We ran scalar-relativistic ωB97M-V on an isolated C⁰–Al⁰ atom pair (lowest-energy electronic solution found, classical scattering integral over the repulsive part of the pair potential, energy as E_CM) (remark: not checked against measurements) and found that its momentum-transfer cross section at 100 eV is 1.75 Å², its momentum-transfer cross section at 300 eV is 0.867 Å², its momentum-transfer cross section at 1000 eV is 0.358 Å² and its momentum-transfer cross section at 3000 eV is 0.126 Å².

When the gas-phase ion-pair formation e⁻ + Ge(allyl)Cl3 → Ge(allyl)Cl2⁺ + Cl⁻ + e⁻ is calculated with B2GP-PLYP-D3(BJ)//ωB97X-D3(BJ) (remark: not checked against measurements), the thermodynamic energy threshold E_thr at 0 K is 7.92 eV.

When the gas-phase ion-pair formation e⁻ + SeCl(NHMe) → SeCl⁻ + NHMe⁺ (rearranged) + e⁻ is calculated with ωB97M-V//ωB97X-D3(BJ) (remark: not checked against measurements), the thermodynamic energy threshold E_thr at 0 K is 6.01 eV.

When Pca2_1 HfO2:(La,Gd) with 3.12% La and 3.12% Gd on the cation sublattice and 1.56% charge-compensating V_O on the O sublattice (zero stress, one Hf30LaGdO63 special quasirandom structure (SQS)) is calculated with hybrid DFT (HSE06) (remark: not checked against measurements), the average high-frequency dielectric constant ε_∞ is 4.39.

When F at the Ir/SiO2 coincidence phase boundary, (111) plane of Ir against the O-terminated (0001) plane of α-quartz SiO2 (most stable interstitial site, solute density one per 0.83 nm², cells matched 13:4 at the surfaces, in-plane twist 13.9°, SiO2 strains -0.4% and -0.4%) is calculated with DFT (r2SCAN) (remark: not checked against measurements; an idealized interface, with no sites tried inside the SiO2; the partner has distorted; an atom of the other material was displaced), the ΔE_seg (bulk Ir substitutional reference, negative = exothermic segregation) is -4.04 eV.

We ran a collision-limit estimate on ωB97M(2)//PBE0-D3(BJ) on the gas-phase reaction SeH(SiMe3) → SeH + SiMe3 (remark: not checked against measurements) and found that its upper limit of log10 k∞ (k∞ in s⁻¹) at 200 °C is -21.5, its upper limit of log10 k∞ (k∞ in s⁻¹) at 300 °C is -14.8 and its upper limit of log10 k∞ (k∞ in s⁻¹) at 400 °C is -10.0.

When antipolar orthorhombic (Pbca) ZrO2 with Al on 12.5% of the cation sites, Si on 6.25% of the cation sites and compensating vacancies on 3.12% of the O sites (stress-free, one quasi-random Zr26Al4Si2O62 cell) is calculated with DFT (r2SCAN) (remark: not checked against measurements), the pseudocubic lattice parameter, shortest axis is 5.009 Å, the intermediate-length cell edge in the pseudocubic setting is 5.059 Å and the longest pseudocubic axis is 5.157 Å.

When a free-standing (101) slab of polar orthorhombic (Pca21) HfO2 with 8 cation layers (polar direction c, 36 Å² surface cell with 2 H⁺ attached to the negative face and 2 OH⁻ to the positive face) is calculated with r2SCAN+rVV10 (remark: not checked against measurements), the out-of-plane distance between metal-ion layers 1 and 2, numbered from the positively poled face is 1.690 Å, the out-of-plane distance between metal-ion layers 2 and 3, numbered from the positively poled face is 1.891 Å, the out-of-plane distance between metal-ion layers 3 and 4, numbered from the positively poled face is 1.695 Å, the out-of-plane distance between metal-ion layers 4 and 5, numbered from the positively poled face is 1.851 Å, the out-of-plane distance between metal-ion layers 5 and 6, numbered from the positively poled face is 1.695 Å and the out-of-plane distance between metal-ion layers 6 and 7, numbered from the positively poled face is 1.891 Å.

We ran optB88-vdW//r2SCAN+rVV10 on MoO2Cl2 adsorbed on a full inhibitor layer of acetic acid (bound by AcOH + OH* → C2H3O2* + H2O; 3.4 per nm²), less one molecule per cell, on amorphous SiO2 surface bearing 4.1 OH groups per nm² (surface cell area 1.45 nm²) (remark: not checked against measurements; one patch of a glass that a learned potential made; the slab has a lower form) and found that its molecular ΔE_ads (negative for binding) is -0.84 eV.

When a Zn atom (bonded to 4 O; 3.74 Å from the defect) at an O vacancy holding one H (charge +1; as H on metal; the missing O was bonded to 1 In and 2 Zn; nearest metals Zn at 2.0 Å, Zn at 2.2 Å, In at 2.5 Å, Zn at 3.0 Å and In at 3.1 Å) in amorphous In-Ga-Zn oxide (In:Ga:Zn = 2:1:3) is calculated with DFT (r2SCAN) (remark: such values missed their lab check; a learned potential made the glass), the ⁶⁷Zn NMR quadrupolar coupling parameter C_Q is 12.2 MHz and the asymmetry η_Q of the quadrupole coupling tensor is 0.80.

We ran HSE06 on r2SCAN geometries on a Ga atom (bonded to 4 O; 3.60 Å from the defect) at an O vacancy holding one H (charge +1; as H on metal; the missing O was bonded to 2 In and 1 Zn; nearest metals In at 2.0 Å, In at 2.2 Å, Zn at 2.6 Å, Ga at 3.4 Å and Ga at 3.6 Å) in amorphous InGaZnO4 (remark: such values missed their lab check; a learned potential made the glass; includes a lasting rearrangement of the glass; the sign means little, as η is near 1) and found that its C_Q(⁷¹Ga) is -15.7 MHz.

When MoSi2-type PdTi2 [No. 139] (relaxed using the r2SCAN functional) is calculated with r2SCAN + spin-orbit coupling + Boltzmann transport with a constant relaxation time (remark: the same calculation in r2SCAN missed its lab check on Hall coefficients for a constant mean free path), the 295 K ordinary Hall coeff. (low field, B along a, − for electrons, + for holes) is 0.699 ×10⁻¹⁰ m³/C, the 295 K low-field ordinary Hall coefficient (B along c, electrons negative, holes positive) is -0.702 ×10⁻¹⁰ m³/C and the ordinary Hall effect (OHE) coefficient averaged over orientations at 295 K (weak field, negative for electrons) is 0.232 ×10⁻¹⁰ m³/C.

We ran rev-vdW-DF2//r2SCAN+rVV10 on the reaction O-H* + MoOCl4 → O-MoOCl3* + HCl on amorphous Al2O3 surface bearing 7.2 OH groups per nm² (surface cell area 1.11 nm²) (remark: r2SCAN+rVV10 missed its lab check on barriers; one patch of a glass that a learned potential made; other bonds change too; the slab has a lower form) and found that its apparent activation energy relative to the separated reactants is -0.99 eV.

When a free-standing (101) slab of polar orthorhombic (Pca21) Hf0.5Zr0.5O2 with 8 cation layers (polar axis c, Hf and Zr in alternate planes, at +3% biaxial strain, with 1 × (OH⁻ added on the positive face and H⁺ added on the negative face) per 39 Å² cell) is calculated with r2SCAN+rVV10 (remark: not checked against measurements), the ⟨q_Bader⟩ of cations in cation layer 1 (numbered from the surface that P points to) is 2.63 e, the ⟨q_Bader⟩ of cations in cation layer 2 (numbered from the surface that P points to) is 2.64 e, the ⟨q_Bader⟩ of cations in cation layer 3 (numbered from the surface that P points to) is 2.67 e, the ⟨q_Bader⟩ of cations in cation layer 4 (numbered from the surface that P points to) is 2.67 e, the ⟨q_Bader⟩ of cations in cation layer 5 (numbered from the surface that P points to) is 2.68 e and the ⟨q_Bader⟩ of cations in cation layer 6 (numbered from the surface that P points to) is 2.67 e.

We ran scalar-relativistic MP2 on an isolated Li⁰–Ag⁰ atom pair (state: lowest found, energy reference: free atoms) (remark: not checked against measurements) and found that its interaction energy ΔE_int at 1.4 Å is 3.755 eV, its interaction energy ΔE_int at 1.5 Å is 1.941 eV, its interaction energy ΔE_int at 1.6 Å is 0.680 eV, its interaction energy ΔE_int at 1.8 Å is -0.825 eV and its interaction energy ΔE_int at 2 Å is -1.531 eV.

We ran PBE0-D3(BJ)//ωB97X-D3(BJ) on gaseous TaCl3(OH)⁻ (singlet, anion of: trichloro(hydroxo)tantalum) and found that its singlet–triplet splitting ΔE_ST (triplet minus singlet, no ZPE) is 0.07 eV.

When CCCC(a) → CCC(a) + C(a), CoSi(100), Co/Si termination is calculated with harmonic transition-state theory on RPBE//rev-vdW-DF2 (remark: the surface itself rearranges), the log10(k_1/s⁻¹), forward step, T = 200 °C is -1.1, the log10(k_1/s⁻¹), forward step, T = 300 °C is 1.2, the log10(k_1/s⁻¹), forward step, T = 400 °C is 2.8 and the log10 of the reverse rate constant in s⁻¹ at 300 °C, per site at unit coverages is 9.3.

When the aqueous equilibrium [VF5(OH)]⁻ ⇌ [VOF5]²⁻ + H⁺ is calculated with DLPNO-CCSD(T)/CBS//B3LYP-D4 plus ωB97M-V/SMD solvation with no outer waters and a literature proton hydration energy (remark: the same calculation in ωB97M-V/SMD missed its lab check; the method's mean absolute error on like measurements is 4.4 log units; a large T1 diagnostic), the −log K_a at 25 °C is -18.9.

We ran RPBE//rev-vdW-DF2 on Al(CH3CH(CH2)CH3)2(MeC(NMe)2)* dissociation to Al(CH3CH(CH2)CH3)(MeC(NMe)2)* + CH3CH(CH2)CH3* on Al/Ni-terminated NiAl(110) (Me-amd: N,N'-dimethylacetamidinate) (remark: this method puts whole depositions too far uphill) and found that its reaction energy relative to isolated adsorbed species, without coadsorbate interactions is -0.44 eV.

When magnesium incorporated on the silicon sublattice (Mg_Si) in β-trisilicon tetranitride [No. 176] (growth conditions chosen to minimise the dopant's formation energy, chemical potentials of -1.79 eV (Mg) and -1.6 eV (Si) referenced to the elements) is calculated with r2SCAN with HSE06 band edges (remark: not checked against measurements), the E_f(q = -1, E_F = E_VBM) is 6.04 eV, the E_f(q = -2, E_F = E_VBM) is 7.66 eV and the energy of defect formation with the Fermi level at the gap centre is 1.90 eV.

When a surface O atom (bonded to 3 Zr, and to Zr of the adsorbate; 0.9 Å below the adsorbate-free surface's top heavy atom) beside the adsorbed product of the step O-Zr(C5H5)(NMe2)2* + O3 → O-Zr(NMe2)2(C5H5O3)* (earlier: ZrCp(NMe2)3 binds at O-H and loses NMe2 as HNMe2) on hydroxylated monoclinic ZrO2(-111), with 4.5 bridging OH per nm² (coverage 0.75 per nm²) is calculated with HSE06 ΔSCF on r2SCAN+rVV10 geometries (remark: its lab check passed, but had no case like this; the product may have lower forms), the O 1s core-electron binding energy (CEBE) from the adsorbate-free substrate's vacuum level on a scale anchored to one measured line is 534.68 eV and the E_B(O 1s) − E_B(substrate O 1s) is 0.05 eV.

We ran CCSD(T)//ωB97X-D3(BJ) on the gas-phase electron-impact dissociative ionization e + PbCl4 → PbCl3⁺ + Cl + 2e (remark: not checked against measurements) and found that its thermodynamic energy threshold E_thr at 0 K is 11.78 eV.

When the Cl adatom on free-standing monolayer GeS (puckered) is calculated with dielectric-dependent range-separated hybrid r2SCAN, the stable defect charge q (E_F = midgap) is -1 e, the maximum stable charge state is 1 e and the minimum stable defect charge q_min is -1 e.

We ran PBE0-D3(BJ) on r2SCAN+rVV10 geometries on the reaction Zn-O + H2O → Zn-OH + H-O of one molecule with one Zn-O bond in amorphous Zn2SiO4 (at one 1.96 Å bond picked as typical, with the attacked Zn bonded to 4 O, and the leaving O to 1 Si and 2 Zn at angles of 113° and 121° to the bond) (remark: the same calculation in r2SCAN+rVV10 missed its lab check on reaction energies; a learned potential made the glass; other bonds change too; the search is unsure in glasses with a metal) and found that its energy change on reaction, starting from the free gas and the gas-free glass (negative when favoured) is 0.09 eV.